## isolated slab with 8 metal-atom layers built from bulk ferroelectric Pca21 HfO2 in the (110) orientation, polar axis [001], NH3-covered surfaces (3 NH3/36 Å² each)
r²SCAN+rVV10 results
remark: not checked against measurements
mean Bader charge q_B of μ_3-O at the surface: -1.31 e
mean surface M–(μ_1-OH) distance: 2.05 Å
average Bader charge of surface OH bonded to 1 cation: -0.71 e

## freestanding Al2O3 thin film with (100) surfaces and 6 cation layers derived from the bulk θ structure (C2/m), indices based on a 11.8 × 2.9 × 5.6 Å unit cell, 2×1 supercell, coverage of 3 HF per 33 Å² on each side
r²SCAN+rVV10 results
remark: not checked against measurements
mean Bader charge q_B of μ_3-O at the surface: -1.65 e
mean surface M–(μ_1-H2O) distance: 1.88 Å
average Bader charge of surface H2O bonded to 1 cation: 0.00 e